Computed values

Ti on Hf's site next to a vacancy of O in HfSiO4 (space group I41/amd) (charge -2, spin 1, about Cs symmetry, nucleus: Ti with 6 O at 2.21 to 2.55 Å, part of the defect and with the most spin) was studied in DD-PBE0 on HSE06 geometries, where its net spin on the atom (in its Voronoi cell) equals 1.660 electrons.
Cl on C's site next to vanadium (V, which isn't a vacancy) on Si's site in 4H-SiC (space group P63mc) (4H polytype, charge +1, spin 3/2, on the quasi-cubic site of C and the quasi-cubic site of Si, about Cs symmetry, nucleus: Si with 3 C at 1.83 to 1.84 Å, 1 Cl at 2.55 Å and 2 Si at 2.61 to 2.63 Å, 4.05 Å from the atom with the most spin) was studied in DD-PBE0 on HSE06 geometries, where its net spin on the atom (in its Voronoi cell) equals 0.338 electrons.